Computed values

NbO2 [P-1] by r²SCAN => average self-force constant of Nb 376 N/m, average self-force constant of O 200 N/m
monoclinic Bi(SO$_4$)F [#12] by r²SCAN => average self-force constant of Bi 184 N/m, average self-force constant of S 1198 N/m, average self-force constant of O 341 N/m, average self-force constant of F 94 N/m
alpha-Hg2MoO4 [C2/c] by r2SCAN+rVV10 => average self-force constant of Hg 130 N/m, average self-force constant of Mo 730 N/m, average self-force constant of O 226 N/m
trigonal Ba$_3$YFe$_2$O$_9$ [#156] by r2SCAN+U => average self-force constant of Ba 85 N/m, average self-force constant of Y 265 N/m, average self-force constant of Fe 411 N/m, average self-force constant of O 155 N/m
tetragonal Ba$_2$InMoO$_6$ [#139] by r2SCAN+U => average self-force constant of Ba 98 N/m, average self-force constant of In 272 N/m, average self-force constant of Mo 474 N/m, average self-force constant of O 161 N/m
monoclinic AgMgP$_2$O$_7$ [#5] by r²SCAN => average self-force constant of Ag 155 N/m, average self-force constant of Mg 151 N/m, average self-force constant of P 969 N/m, average self-force constant of O 357 N/m
monoclinic ZnScMo$_3$O$_8$ [#9] by r2SCAN+U => average self-force constant of Zn 149 N/m, average self-force constant of Sc 213 N/m, average self-force constant of Mo 405 N/m, average self-force constant of O 208 N/m
monoclinic titanium(IV) sulfite [#14] by r2SCAN+U => average self-force constant of Ti 343 N/m, average self-force constant of S 644 N/m, average self-force constant of O 277 N/m
orthorhombic Ru$_7$IrO$_{16}$ [#71] by r²SCAN => average self-force constant of Ru 460 N/m, average self-force constant of Ir 632 N/m, average self-force constant of O 257 N/m
monoclinic Y$_2$O(CN$_2$)$_2$ [#15] by r²SCAN => average self-force constant of Y 186 N/m, average self-force constant of C 885 N/m, average self-force constant of O 167 N/m, average self-force constant of N 500 N/m
Al4GeO8 [C2/m] by r²SCAN => average self-force constant of Al 390 N/m, average self-force constant of Ge 456 N/m, average self-force constant of O 307 N/m
orthorhombic Eu(SeO$_3$)Cl [#62] by r²SCAN => average self-force constant of Eu 185 N/m, average self-force constant of Se 523 N/m, average self-force constant of Cl 47 N/m, average self-force constant of O 216 N/m
HoGG garnet by r²SCAN => average self-force constant of Ho 220 N/m, average self-force constant of Ga 339 N/m, average self-force constant of O 228 N/m
monoclinic strontium sulphite [#11] by r²SCAN => average self-force constant of Sr 94 N/m, average self-force constant of S 747 N/m, average self-force constant of O 276 N/m
orthorhombic Y$_2$CrSbO$_7$ [#74] by r2SCAN+U => average self-force constant of Y 203 N/m, average self-force constant of Cr 339 N/m, average self-force constant of Sb 626 N/m, average self-force constant of O 222 N/m
NaFeF3 [Pnma] by r2SCAN+U => average self-force constant of Na 52 N/m, average self-force constant of Fe 201 N/m, average self-force constant of F 91 N/m